DFT results

AlInGa4PAs5 (Pmm2)
functional: GFN1-xTB (tight binding)
shear modulus (Hill average): 27.20 GPa
Young's modulus (Hill average): 71.18 GPa
highest zone-centre vibration of the computed cell: 334.6 cm⁻¹
energy of mixing from In2Ga4PAs5 and Al2Ga4PAs5 in the Pmm2 structure: -21.61 meV/atom
Poisson's ratio (Hill average): 0.308
Vickers hardness (empirical estimate): 4.107 GPa

rock-salt CdS, uniaxial strain ε = -0.5% along [111]
functional: PBE0
theoretical smallest direct gap: 3.188 eV
lab value: unstrained CdS (greenockite, P63mc): band gap = 2.4 eV

ordered Sr0.8Ba0.2S (I4/mmm)
functional: rSCAN
hole mass (harmonic mean over directions): 0.574 m_e

Rh2Ga2Sn (P-3m1)
functional: vdW-DF
lowest optical phonon at the zone centre (negative if imaginary): 79.13 cm⁻¹